DFT results

Within PET-MAD-S 1.6 (machine-learned potential), Cs₂Rb₃KAt₆ (Cm) is found to have a volume of 58 Å³/atom.

Within r²SCAN+rVV10, Sc₄TiVPd₆ (C2/m) (remark: doubtful) is found to have a net magnetic moment of 0.2 μB/atom.

Within HSE06, bismuth metasilicate (Bi₂SiO₅) (Cmc2₁) (shear strain of +2.4% between the [001] and [010] directions) is found to have a calculated band gap of 4.0 eV.

Sc₃ZnAl₃Si₂ (P6̄2m) was studied in PET-OMat-S (machine-learned potential), where its shear modulus (Hill average) equals 52.00 GPa, its Young's modulus (Hill average) equals 131.3 GPa, its elastic constant C11 equals 150.8 GPa, its elastic constant C12 equals 74.15 GPa, its elastic constant C13 equals 53.91 GPa and its elastic constant C33 equals 163.0 GPa.

Ga₂In₂BN₅ (Imm2) was studied in r²SCAN, where its volume equals 12 Å³/atom.

Y2HfN3 (I4/mmm) was studied in revTPSS, where its volume equals 13 Å³/atom.

Within MS0, niobium gallium carbide MAX phase is found to have a density of states within about 0.2 eV of the Fermi level of 0.418 states/eV per atom.

Within MACE-MPA-0 (machine-learned potential), Ag₃Si (Cmmm) is found to have a volume of 17 Å³/atom.